First-principles data

Calculations on magnesium metastannate (R32) with MACE-MPA-0+D3(BJ) (machine-learned potential) (remark: without LO-TO splitting) yield a highest zone-center phonon frequency of 656 cm-1.
Calculations on Mg$_3$GaN (Pm$\bar{3}$m) with RPBE yield a formation energy of -0.3 eV/atom.